Within r²SCAN, a random alloy of Cr1.5Nb1.5B4 [Immm] is found to have a formation energy of -0.5 eV/atom.